Calculated properties

reaction Ir(CH2CHCHCH2)(Cp)* + O* → Ir(cyclo[CCHCHCHCH])(CH2CHCHCH2)* + OH* on Ir(211) | harmonic transition-state theory on r²SCAN+rVV10//rev-vdW-DF2 (remark: the same calculation in rev-vdW-DF2 missed its lab check on barriers; an adsorbate's ring lies on the surface, and has nearly left its metal; the barrier may be far too high, as the path may not begin at the reactant's lowest pose) | log10 of the site-normalized backward rate constant in s⁻¹ at unit coverages, 300 °C -14.8
the reaction RhCl(CO)2* + AlH3* → AlH3Cl* + Rh(CO)2* on Rh(111) | harmonic transition-state theory on rev-vdW-DF2 (remark: this method missed its lab check on barriers; a ligand is bound by another atom than usual) | log10 of the site-normalized backward rate constant in s⁻¹ at unit coverages, 300 °C 0.0
the reaction CH3CH2OH* → CH3CH2O* + H* on Mo(110) precovered with 2.3 (Cp) per nm², 1.75 nm² cell | harmonic transition-state theory on RPBE//rev-vdW-DF2 | log10 of the site-normalized backward rate constant in s⁻¹ at unit coverages, 300 °C -1.1
the reaction O2* → 2 O* on Si-terminated tetragonal WSi2(112) precovered with 12.9 O per nm², 1.24 nm² cell | harmonic transition-state theory on optB88-vdW//rev-vdW-DF2 (remark: the same calculation in rev-vdW-DF2 missed its lab check on clean surfaces' barriers; the surface itself rearranges; the layer rearranges into a higher form than its reference, and a lower one may exist; may include a further rebuilding of the surface) | log10 of the site-normalized backward rate constant in s⁻¹ at unit coverages, 300 °C -28.7
the reaction Cu(CH3CH(CH2)CH3)* → Cu(CH3C(CH2)CH3)* + H* on Al/Cu-terminated θ-CuAl2(101) | harmonic transition-state theory on optB88-vdW//rev-vdW-DF2 (remark: the same calculation in rev-vdW-DF2 missed its lab check on barriers) | log10 of the site-normalized backward rate constant in s⁻¹ at unit coverages, 300 °C 6.0
Si3H8* → SiH3SiH2* + SiH3* step on Si-terminated tetragonal-phase MoSi2(112) at an Cl pre-coverage of 8.1 nm⁻², surface cell area 1.24 nm² | harmonic transition-state theory on r²SCAN+rVV10//rev-vdW-DF2 (remark: the same calculation in rev-vdW-DF2 missed its lab check on clean surfaces' barriers; the surface itself rearranges; the layer rearranges into a higher form than its reference, and a lower one may exist; the layer has a lower arrangement that the search missed; may include a further rebuilding of the surface; DFT didn't follow the whole path) | log10 of the site-normalized backward rate constant in s⁻¹ at unit coverages, 300 °C -4.4
dissociation of adsorbed Si3H8 into adsorbed SiH3SiH2 and SiH3 on the Ni/Si-terminated NiSi(111) surface bearing 1.9 acetylacetonate (acac) per nm², 1.54 nm² cell, acac: acetylacetonate | harmonic transition-state theory on optB88-vdW//rev-vdW-DF2 (remark: the same calculation in rev-vdW-DF2 missed its lab check on clean surfaces' barriers; the surface itself rearranges; only an estimate, as no saddle converged) | log10 of the site-normalized backward rate constant in s⁻¹ at unit coverages, 300 °C -7.8 | log10 of the reactive sticking coefficient at 300 °C, neglecting site blocking by the layer -10.3
the reaction Ru(PhEt)(chd)* + O* → Ru(chd)* + cyclo[C(CH2CH3)CH(O)CHCHCHCH]* on Ru(10-11), PhEt: ethylbenzene, chd: 1,3-cyclohexadiene | harmonic transition-state theory on optB88-vdW//rev-vdW-DF2 (remark: the same calculation in rev-vdW-DF2 missed its lab check on barriers; an adsorbate's ring lies on the surface, and has nearly left its metal; a lower path, on which other bonds change too, may exist; only an estimate, as no saddle converged) | log10 of the site-normalized backward rate constant in s⁻¹ at unit coverages, 300 °C -14.6
elementary step Ru(CH3CH(CH2)CH3)Cl(CO)3* → RuCl(CO)3* + CH3CH(CH2)CH3* over Al–Ru-terminated RuAl(110) | harmonic transition-state theory on optB88-vdW//rev-vdW-DF2 (remark: the same calculation in rev-vdW-DF2 missed its lab check on barriers; only an estimate, as no saddle converged) | log10 of the site-normalized backward rate constant in s⁻¹ at unit coverages, 300 °C -4.6